| Formula | Space group | Functional | Volume [Å³/atom] |
|---|---|---|---|
| BiCa | P4/mmm | r²SCAN+rVV10 | 30 |